copper(I) cyanide (P6mm), +1.2% biaxial strain in the (11-20) plane
functional: r2SCAN meta-GGA
strain normal to the (11-20) plane: -0.427 %